DFT results

Calculations on HfTiCSi [Pmn21] ((001) in-plane biaxial strain of +1.2%) with DFT (PBEsol) yield an a of 3.076 Å, a b of 7.038 Å, a lattice parameter c of 5.086 Å, a mass per unit volume of 8.036 g cm⁻³, a mean nearest-neighbor separation of 2.237 Å and a shortest center-to-vertex distance in the Ti coordination polyhedron of 2.118 Å.

With DFT (PBEsol), we obtain for a sheet of Ge4NH4I an E_form of 0.27 eV per atom.

With DFT (PBE), we obtain for SiO2 [C2] (-0.75% biaxial strain in the (001) plane) a largest Si–ligand distance in the first coordination shell of 1.650 Å and a relative change in the (001) interplanar spacing of 0.557 %.

Calculations on In2GaAl2Sb5 [Imm2] (+4.5% shear strain between [010] and [100]) with DFT (PBE) yield a calculated band-gap energy of 0.00 eV.

Calculations on Sc2GaAlO6 [P-6m2] with DFT (PBEsol) yield an E_form of -3.09 eV per atom.

Calculations on Bi2ScAlO6 [P4/mmm] with DFT (PBE) (remark: doubtful) yield a directional harmonic mean hole mass ⟨1/m_h*⟩⁻¹ of 1.437 mₑ.

With DFT (PBEsol), we obtain for Zr2InC MAX phase ((0001) in-plane biaxial strain of +3%) an average volume per atom of 18.6 A^3/atom.

Calculations on magnesium antimonide [P-3m1] (-1.6% [0001] uniaxial strain) with PET-OMat-S (machine-learned potential) yield a lowest zone-center optical phonon frequency (negative if imaginary) of 66.83 cm^-1.

Calculations on AlB3N2P2 [P3m1] ((0001) in-plane biaxial strain of -2.4%) with r2SCAN+D3(BJ) yield an average volume per atom of 10.3 A^3/atom.

Calculations on Cd5Mg3S7Se [R3m] with DFT (PBE) yield an E_form of -0.91 eV per atom.

With SevenNet-0 (machine-learned potential), we obtain for AlFe3O6 [R3] a VRH shear modulus G of 78.02 GPa, a Young's modulus E in the Hill approximation of 202.0 GPa, a C11 of 284.2 GPa, a C12 of 126.1 GPa, a C13 of 99.89 GPa and a C33 of 261.5 GPa.

In experiments on Ga0.25Al0.75As (alloy, F-43m), the band gap is 2.0 eV (300 K, indirect, Schottky barrier photoresponse). Calculations on GaAl3As4 [Pmm2] with DFT (PBEsol) yield a calculated band-gap energy of 1.35 eV.

Calculations on W2CrS6O3 [Cmmm] (at the lattice parameters of W2MoS6O3) with DFT (PBEsol) (remark: doubtful) yield a near-Fermi-level density of states (DOS, window half-width ≈ 0.4 eV) of 0.672 states/eV per atom.

With MACE-MPA-0 (machine-learned potential), we obtain for Na2TaNbO6 [R-3] a VRH shear modulus G of 52.51 GPa, a Young's modulus E in the Hill approximation of 139.3 GPa, a C11 of 252.2 GPa, a C12 of 68.05 GPa, a C13 of 81.51 GPa and a C33 of 236.2 GPa.

With DFT (PBE), we obtain for zinc-blende aluminum phosphide [F-43m] ((110) in-plane biaxial strain of +1.2%) an elastic strain energy of 3.139 meV/atom and a mean in-plane stress (negative in compression) of 2.026 GPa.

With HSE03, we obtain for B2Te5 [I4/m] a calculated E_g^dir of 1.271 eV.

Calculations on Na5Cl4Br [R-3m] ((0001) in-plane biaxial strain of -2.25%) with PET-OMat-S (machine-learned potential) yield an elastic strain energy of 3.258 meV/atom and a mean in-plane stress (negative in compression) of -1.013 GPa.

Calculations on a sheet of SnReS2Se2 with optB86b-vdW yield a near-Fermi-level density of states (DOS, window half-width ≈ 0.2 eV) of 0.224 states/eV per atom.

Calculations on BaIn2P2 [P63/mmc] with RPBE yield an E_form of -0.63 eV per atom.

With MACE-MPA-0 (machine-learned potential), we obtain for NbVN2 [Cm] an incompressibility of 316 GPa.

Calculations on CsGaRe2O6 [P4/mmm] with DFT (PBEsol) yield an average volume per atom of 13.2 A^3/atom.

With PBE+U, we obtain for Mn2NiV6O18 [P-1] an a of 4.958 Å, a b of 7.349 Å and a lattice parameter c of 9.179 Å.

Calculations on a two-dimensional structure of WSeTe with DFT (PBEsol) yield an average two-dimensional elastic modulus E_2D of 110.7 N/m.

With DFT (PBEsol), we obtain for HfCrN2 [P-3m1] a mass per unit volume of 10.39 g cm⁻³, a mean nearest-neighbor separation of 2.147 Å, an a of 3.011 Å, a lattice parameter c of 5.262 Å and a mean distance between the chromium site and the 6 closest atoms of 2.111 Å.

Calculations on SnSiO4 [P-421m] with DFT (PBE) yield a static dielectric constant of 17.3.

With DFT (PBE), we obtain for a two-dimensional structure of SnBiSbTe4 a lowest zone-center optical phonon frequency (negative if imaginary) of 27.26 cm^-1.

Calculations on PtCuIn [F-43m] with DFT (PBEsol) yield a near-Fermi-level density of states (DOS, window half-width ≈ 0.2 eV) of 0.401 states/eV per atom, a mean carrier speed at the Fermi energy of 9.574 10⁵ m/s, a VRH shear modulus G of 14.17 GPa, a Young's modulus E in the Hill approximation of 41.06 GPa, a C11 of 150.2 GPa and a C12 of 126.6 GPa.

Calculations on TaNbW2C2N2 [Pmm2] with DFT (PBE) yield a near-Fermi-level density of states (DOS, window half-width ≈ 0.2 eV) of 0.137 states/eV per atom.

With SCAN, we obtain for SrAgNiAs2 [I-4m2] (-1% biaxial strain in the (001) plane) a near-Fermi-level density of states (DOS, window half-width ≈ 0.2 eV) of 0.377 states/eV per atom.

With LAK, we obtain for Ba2Ag2CTe [P-6m2] (remark: doubtful) an electron effective mass of 0.07 mₑ.

With DFT (PBEsol), we obtain for a two-dimensional structure of NbOSe a near-Fermi-level density of states (DOS, window half-width ≈ 0.2 eV) of 1.200 states/eV per atom.

Experiment gives Si (Fd-3m) a band gap of 1.12 eV (298 K, undoped). With SCC-DFTB (tight binding), we obtain for hcp silicon [P63/mmc] a calculated band-gap energy of 0.00 eV.